| Crystal | System | Method | Remark | Result |
|---|---|---|---|---|
| an isolated pair of neutral V and Ru atoms | lowest electronic state found, relative to the separate atoms | scalar-relativistic r²SCAN | not checked against measurements | interatomic potential energy U(r) at r = 0.6 Å 952.7 eV; interatomic potential energy U(r) at r = 0.7 Å 526.5 eV; interatomic potential energy U(r) at r = 0.8 Å 292.3 eV |
| amorphous InGaZnO4 of low density (4.75 g/cm³) | O atom (bonded to 2 Ga and 1 Zn; 2.90 Å from the defect) at an O vacancy (charge 0; the missing O was bonded to 1 In, 2 Ga and 1 Zn; nearest metals Ga at 1.6 Å, In at 2.1 Å, Ga at 2.2 Å, Zn at 2.5 Å and Ga at 2.9 Å) | r2SCAN | such values missed their lab check; a learned potential made the glass | C_Q (e²qQ/h) of ¹⁷O 5.68 MHz; quadrupolar asymmetry parameter η$_{Q}$ 0.46 |
| clean iridium (111) surface | reaction SiMe3(NMe2) → SiMe3* + NMe2* (SiMe3(NMe2) = (dimethylamino)trimethylsilane), in-plane cell area 1.02 nm², pressure of the gas 10 Pa | transition-state theory on r²SCAN+rVV10 | this method missed its lab check on sticking probabilities; a structure isn't fully relaxed; the product can fall back, so it assumes a further step that takes 1 s; with estimated vibrations | log10 of the net turnover frequency in s⁻¹ at 150 °C, neglecting competing reactions -0.7; log10 of the net turnover frequency in s⁻¹ at 250 °C, neglecting competing reactions 0.2; log10 of the net turnover frequency in s⁻¹ at 350 °C, neglecting competing reactions -1.7; log10 of the net turnover frequency in s⁻¹ at 450 °C, neglecting competing reactions -3.6 |
| reaction chd* → cyclo[CH2CHCHCHCHCH]* + H* on Si-terminated C49-TiSi2(021) (axes a < c < b) | chd: 1,3-cyclohexadiene | rev-vdW-DF2 | this method missed its lab check | transition-state energy relative to the adsorbed reactant 0.98 eV; apparent activation barrier, referenced to the gas-phase reactant -0.39 eV |
| lone Sc atom on free-standing graphene with a V3 trivacancy | at the energy maximum along the penetration reaction coordinate | r²SCAN+rVV10 | - | distance from the sheet's mid-plane 0.00 Å; net Bader charge of Sc 1.77 e; shortest Sc–C interatomic distance 2.07 Å; energy cost of deforming the sheet 1.74 eV |
| gas-phase dissociative electron attachment e⁻ + SnH3(tBu) → SnH3 + tBu⁻ | - | r²SCAN-D4//ωB97X-D3(BJ) | not checked against measurements | 0 K thermochemical limit for the reaction 2.39 eV |
| gaseous CuCl(OH2) | name: aquachlorocopper | ωB97M-V//ωB97X-D3(BJ) | - | ΔE$_{relax}$ (cation, neutral geometry → cation geometry) -0.10 eV; E⁻(R$_{anion}$) − E⁻(R$_{neutral}$) for an anion made of weakly interacting fragments -0.15 eV |
| C$_{2}$H$_{5}$* dissociation to CH$_{3}$* + CH$_{2}$* over the Ru/Si-terminated CsCl-type RuSi(110) slab | - | optB88-vdW//rev-vdW-DF2 | the same calculation in rev-vdW-DF2 missed its lab check | transition-state energy relative to the adsorbed reactant 1.94 eV |
| an antiparallel bilayer of ZrSe2 in AbC CbA stacking | under a vertical pressure of 1 GPa, sites lettered from the bottom, anions in capitals | HSE06-D3(BJ) on r²SCAN+rVV10 geometries | not checked against measurements; sensitive to the layer spacing, which this method didn't relax | energy (enthalpy) with respect to AbC AcB stacking 152.58 meV per unit cell |
| a free-standing (001) film of 6 cation layers cut from polar orthorhombic (Pca21) HfO2 | polar axis c, with 1 H2O taken up on each face and 1 × (H⁺ taken off on the positive face and H⁺ added on the negative face) per 26 Å² cell | PBEsol on r²SCAN+rVV10 geometries | not checked against measurements | surface energy γ (mean of both faces, relative to the crystal and free H2O at 0 K) 0.69 J/m²; E$_{rel}$ w.r.t. monoclinic P21/c bulk and H$_{2}$O(g) at 0 K 247.4 meV per cation; parent bulk phase energy with the monoclinic (P21/c) bulk set to zero 60.0 meV per cation |
| tetragonal rutile SnO$_{2}$ | Sn vacancy, charge -2, spin 1, about Ci symmetry, nucleus: Sn with 6 O at 2.02 to 2.08 Å, 2.07 Å from the atom with the most spin, mean of 2 alike | HSE06 | this charge is never the stable one; the isotropic part lacks core polarization | Fermi contact term of the ¹¹⁹Sn hyperfine interaction 117 MHz; anisotropic part (A∥ − a)/2 of the ¹¹⁹Sn hyperfine interaction 2.74 MHz |
| gas-phase reaction Ca(OiPr)2 → Ca(OiPr) + OiPr | - | ωB97M(2)//PBE0-D3(BJ) | not checked against measurements | bond dissociation enthalpy at 298 K 398.0 kJ mol⁻¹ |
| alpha-quartz SiO$_{2}$ | N–Cu complex (N$_{O}$–Cu$_{i}$), charge +2, C1 symmetry, local vibrational mode: the only one, in a phonon gap | RPBE at r²SCAN's lattice | its lab check passed, but had no case like this | harmonic frequency 934 cm⁻¹ |
| amorphous multicomponent oxide with In, Ga and Zn cations in a mole ratio of 2:1:2 | Zn atom (bonded to 4 O; 3.86 Å from the defect) at an O vacancy (charge 0; the missing O was bonded to 3 In and 1 Ga; nearest metals Ga at 1.6 Å, In at 1.9 Å, In at 2.4 Å, In at 2.4 Å and Ga at 3.5 Å) | HSE06 on r²SCAN geometries | such values missed their lab check; a learned potential made the glass | ⁶⁷Zn quadrupolar coupling constant C_Q 11.6 MHz |
| in-plane diffusion of the Al self-interstitial at the Σ5 (210)[001] symmetric tilt GB of CsCl-type RuAl | - | PBEsol | not checked against measurements; the defect's lowest form includes an antisite, and might come apart; a path might leave an antisite behind | excess migration barrier over bulk for the easiest direction 1.00 eV; migration barrier in the easiest direction minus the bulk's, plus the segregation energy -2.79 eV |
| surface reaction CH$_{3}$NH* → CH$_{2}$NH* + H* on the Al-terminated γ-TiAl(110) surface | - | optB88-vdW//rev-vdW-DF2 | the same calculation in rev-vdW-DF2 missed its lab check | transition-state energy relative to the adsorbed reactant 1.48 eV |
| MgCp2 adsorbed on Si(111), with one H on each top Si atom | coverage 0.87 per nm², intact | HSE06-D3//r²SCAN+rVV10 | not checked against measurements | adsorption energy, defined as E(adsorbate/surface) − E(surface) − E(free adsorbate) -0.49 eV |
| amorphous gallium-zinc oxide (5:1 Ga:Zn) | O atom (bonded to 3 Ga; 3.39 Å from the defect) at an O vacancy holding one H (charge -1; as H on metal; the missing O was bonded to 2 Ga and 1 Zn; nearest metals Ga at 1.2 Å, Ga at 1.8 Å, Zn at 2.5 Å, Ga at 3.3 Å and Ga at 3.3 Å) | r2SCAN | such values missed their lab check; a learned potential made the glass; metals trap two of the electrons, and in HSE06 such forms are almost never as stable as charge +1 | C_Q (e²qQ/h) of ¹⁷O 5.89 MHz; quadrupolar asymmetry parameter η$_{Q}$ 0.33 |
| pseudomorphic Mg/MgO(100) with a clean substrate surface | - | rev-vdW-DF2 | the same calculation in r2SCAN+rVV10 missed its lab check on wetting | film growth energy per atom for ML 1 with unstrained bulk metal as the reference (negative sign = wetting) 0.41 eV; energy cost per atom of growing monolayer 2 from strain-free bulk metal 0.13 eV; energy cost per atom of growing monolayer 3 from strain-free bulk metal 0.06 eV; surface energy change Δγ at 1 ML, with the film metal referenced to its bulk 0.74 J/m²; E$_{b}$(1 ML) = (E$_{slab}$ + N E$_{atom}$ − E$_{ML}$/slab)/N 0.97 eV |
| bond scission of adsorbed AlH(CH$_{3}$) that gives AlH* and CH$_{3}$* on the Al-terminated (110) surface of Al$_{3}$Ti | - | harmonic transition-state theory on RPBE//rev-vdW-DF2 | the saddle is mainly another motion than the bond's breaking | log10(k$_{f}$/s⁻¹) at 200 °C 6.3; log10(k$_{f}$/s⁻¹) at 300 °C 7.4; log10(k$_{f}$/s⁻¹) at 400 °C 8.2; log10 of the site-normalized backward rate constant in s⁻¹ at unit coverages, 300 °C 11.2 |
| aqueous conversion of [Sn(C3H4N2)(H2O)3]²⁺ (distorted seesaw, singlet, ligand bound by 1 ring N, protonated at ring N) to [Sn(C3H4N2)(H2O)4]²⁺ (square pyramidal, singlet, ligand bound by 1 ring N, protonated at ring N) | balanced by liquid water; ligand, in any protonation state: imidazole | LC-ωPBE-D3(BJ)/SMD//B3LYP-D4 with no outer waters | not checked against measurements | ΔG°(25 °C) 15.0 kJ mol⁻¹ |
| Al-for-Zr substitution in amorphous Zr$_{41}$Si$_{11}$N$_{48}$ | averaged over sites | r2SCAN | not checked against measurements; a learned potential made the glass; sites were chosen for an easy hop of the host's atom | E$_{b}$(solute–V_Zr), neighbouring pair, positive for attraction -0.33 eV; E$_{m}$ (hop into adjacent Zr vacancy) 1.19 eV; vacancy-hop activation energy relative to Zr self-diffusion (migration barrier difference minus binding energy) -0.46 eV |
| the aqueous cleavage of the Si-O bond of Si(OPO(OH)2)(OSiH3)2-OSiH3 (a cluster model of SiO2) by HF2⁻ | 3 further explicit waters, etchant at 1 mol/L, associative path | PBE0-D3(BJ)/SMD//B3LYP-D4 | this method missed its lab check | Gibbs free energy of activation ΔG‡ at 25 °C for the greatest climb from the reactants or any previously reached minimum 35.3 kJ mol⁻¹; log10 of the reaction rate per bond in 1/s from the Eyring equation at 25 °C with 1 M etchant 6.6 |
| Gd-doped polar orthorhombic HfO$_{2}$ (Pca2₁) with Gd on 6.25% of cation sites and charge-compensating vacancies on 1.56% of O sites | unstressed, one Hf$_{30}$Gd$_{2}$O$_{63}$ SQS, uniform polarization inversion, SA-type oxygen displacement across the cation planes, Pbcm structure on the path | PBEsol | not checked against measurements | energy barrier to polarisation reversal, ΔE$_{b}$ 160.5 meV per formula unit; ΔE between final and initial polarization states, E$_{final}$ − E$_{initial}$, with dopants kept on their original sites 3.4 meV per formula unit; P$_{s}$ along c (ΔP/2) 66.9 μC/cm² |
| reaction [SnCl$_{2}$(H$_{2}$O)$_{2}$](aq) ⇌ [SnCl$_{2}$(OH)]⁻(aq) + H$_{2}$O + H⁺(aq) | - | PBE0-D3(BJ)/SMD//B3LYP-D4 with 12 explicit outer waters | the same calculation in ωB97M-V/SMD missed its lab check; the method's mean absolute error on like measurements is 2.2 log units | pKa (25 °C) -0.6 |
| GaN with 16.7% cation-site Er doping in the layered-hexagonal (h-BN-type) phase, layers held planar | stress-free, Ga$_{40}$Er$_{8}$N$_{48}$ SQS supercell, one configuration | r²SCAN+rVV10 | not checked against measurements | relative energy (wurtzite phase = 0) 358.6 meV per formula unit |
| cubic Y$_{2}$O$_{3}$ | N substitutional on O, charge +3, spin 1, about C1 symmetry, nucleus: O with 1 N at 1.26 Å and 3 Y at 2.38 to 2.65 Å, 1.26 Å from the atom with the most spin | HSE06 | this charge is never the stable one | p-orbital spin population in the atom's PAW sphere 0.415 electrons |
| Al(CH$_{3}$)$_{2}$BrCl* dissociation to Al(CH$_{3}$)$_{2}$Cl* + Br* on the Al$_{3}$Sc(111) surface exposing both Al and Sc | - | harmonic transition-state theory on optB88-vdW//rev-vdW-DF2 | the same calculation in rev-vdW-DF2 missed its lab check on barriers | log10(k$_{f}$/s⁻¹) at 200 °C 11.4; log10(k$_{f}$/s⁻¹) at 300 °C 11.6; log10(k$_{f}$/s⁻¹) at 400 °C 11.7; log10 of the site-normalized backward rate constant in s⁻¹ at unit coverages, 300 °C 8.7 |
| B1 MgO | Mg vacancy, charge +2, spin 2, about D4h symmetry, nucleus: O with 5 Mg at 2.13 to 2.25 Å, with the most spin, mean of 4 alike | HSE06 | HSE06, which gave the structure, may spread the hole too far | oxygen-17 hyperfine interaction tensor eigenvalue closest to zero 16.1 MHz; ¹⁷O A-tensor eigenvalue of intermediate magnitude 17.7 MHz; largest-magnitude principal value of the ¹⁷O hyperfine tensor -67.4 MHz; A$_{iso}$^core(¹⁷O) 24.1 MHz |
| the reaction N2* → 2 N* on Mo(110) precovered with 10.7 F per nm² | 1.12 nm² cell | r²SCAN+rVV10//rev-vdW-DF2 | the same calculation in rev-vdW-DF2 missed its lab check on clean surfaces' barriers; the layer has a lower arrangement that the search missed; the layer rearranges into a higher form than its reference, and a lower one may exist; any barrier to entering the layer is left out | apparent activation barrier, referenced to the gas-phase reactant -0.35 eV |
| cyclo[CCH(O)CH$_{2}$CH$_{2}$CCHCH$_{2}$CH]_ads → cyclo[CCH(O)CH$_{2}$CH$_{2}$CCHCHCH]_ads + H_ads at the rhodium (111) surface | - | harmonic transition-state theory on optB88-vdW//rev-vdW-DF2 | the same calculation in rev-vdW-DF2 missed its lab check on barriers | log10(k$_{f}$/s⁻¹) at 200 °C 7.5; log10(k$_{f}$/s⁻¹) at 300 °C 8.5; log10(k$_{f}$/s⁻¹) at 400 °C 9.2; log10 of the site-normalized backward rate constant in s⁻¹ at unit coverages, 300 °C 2.3 |
| thermal ALD of CuAl2 on Al-terminated θ-CuAl2(001) from Cu(acac)2, then Al(CH3)3 | doses: 10 Pa for 2 s then 100 Pa for 10 s, with 5 s purges, acac: acetylacetonate | a mean-field microkinetic model on RPBE//rev-vdW-DF2 (worse than guessing on published processes) | this model missed its lab check; the precursor already loosens a ligand as it lands; the model has no sink for the precursor's carbon, so any that stays limits growth; saturation is unsure, as dense layers rebuild the surface; no growth of CuAl2, with solid Al2O3 favoured; that may be false, as this functional puts deposition too far uphill; the co-reactant alone keeps depositing its own metal | net growth per cycle of aluminum at a deposition temperature of 300 °C 0.00 atoms/nm²; net growth per cycle of copper at a deposition temperature of 300 °C 0.00 atoms/nm² |